ZnEt2 adsorbed on fluorinated monoclinic ZrO2(-111), with 18.0 F per nm², molecularly adsorbed at 0.75 per nm²
functional: r2SCAN+rVV10
remark: the surface is metastable, as it has a lower form; a bond of the surface opens
closest bonding distance of adsorbate H to surface Zr: 2.33 angstrom
largest adsorption-induced change in Zn-C bond length: 0.028 angstrom
largest adsorption-induced change in C-H bond length: 0.010 angstrom